* cubic barium oxide BaO (space group F$\bar{4}$3m): r2SCAN meta-GGA ρ 4.90 g/cm³, energy above the lowest-energy combination of other phases 95 meV atom⁻¹, atomization energy per atom 5.10 eV per atom; vs experimental value: BaO (Fm-3m): cohesive energy = 233.3 kcal/mol (experimental atomization energy per formula unit); BaO (cubic, Fm-3m): density = 5.992 g/cm³ (single crystal, 298 K)
* orthorhombic H$_2$SiCO (space group Cmc2$_1$): G0W0@r2SCAN offset of the lowest direct bandgap above the fundamental bandgap in one-shot GW before excitonic corrections 0.00 eV
* cubic silver tantalum telluride Ag$_3$TaTe$_4$ (space group P$\bar{4}$3m), interstitial H: the study of a defect (r2SCAN+rVV10, against HSE06's band edges) defect formation energy (DFE) with E$_F$ at the center of the band gap, under defect-favoring growth conditions 1.67 eV
* Ta11Se2S3 (space group P21/m): r2SCAN+rVV10 G 70 GPa, modulus of elasticity in tension 176 GPa